Calculated properties

amorphous InGaZnO$_{4}$ surface at a coverage of 6.9 OH per nm², W atom (in C8H18N2W; bonded to 2 N, and to 2 O of the surface) of the adsorbed product of the step O-H* + O-W(NtBu)2(NMe2)* → (O)2W(NtBu)2* + HNMe2 (earlier: W(NtBu)2(NMe2)2 binds at O-H and loses NMe2 as HNMe2), coverage 0.86 per nm²
functional: PBEsol ΔSCF on r2SCAN+rVV10 geometries
remark: not checked against measurements; one small patch, and a learned potential made the glass; the surface is metastable, as it has a lower form; the product may have lower forms; less sure for a transition metal in a compound
core-level W 4f7/2 binding-energy shift (relative to W bonded to 4 N in gaseous W(NtBu)2(NMe2)2): 0.35 eV

clean (0001) surface of titanium, W atom (in Cl4W; bonded to 4 Cl, and to 5 Ti of the surface) of the adsorbed product of the step WCl5 → WCl4* + Cl*, coverage 0.84 per nm²
functional: RPBE ΔSCF on r2SCAN+rVV10 geometries
remark: not checked against measurements; the product may have lower forms; less sure for a transition metal in a compound
shift in W 4f7/2 core ionisation energy (binding energy plus adsorbate-free surface work function) relative to tungsten attached to 6 F in WF$_{6}$ gas: -9.62 eV

clean (111) surface of copper, W atom (in ClO2W; bonded to 2 O and Cl, and to Cu of the surface) of reacted WO2Cl2 (split into ClO2W (on Cu) and Cl (on Cu)), coverage 1.14 per nm²
functional: PBEsol ΔSCF on r2SCAN+rVV10 geometries
remark: not checked against measurements; other products may be lower; less sure for a transition metal in a compound
W 4f7/2 CLS (reference: W bonded to 2 O and 2 Cl in WO$_{2}$Cl$_{2}$ gas, adsorbate-free surface WF added): -4.18 eV

HfO$_{2}$(-111) (monoclinic, clean surface), W atom (in F4W; bonded to 4 F, and to 2 O of the surface) of the adsorbed product of the step WF5* → WF4* + F* (earlier: WF6 dissociates at its bond to F), coverage 0.76 per nm²
functional: r2SCAN ΔSCF on r2SCAN+rVV10 geometries
remark: not checked against measurements; the product may have lower forms; less sure, as electrons probably drifted into a level that the hole pulls down; less sure for a transition metal in a compound
XPS chemical shift of W 4f7/2 vs. W bonded to 6 F in WF$_{6}$(g): -4.19 eV
screening term in ΔE$_{B}$(W 4f7/2) relative to W bound to 6 F in WF$_{6}$(g): -1.69 eV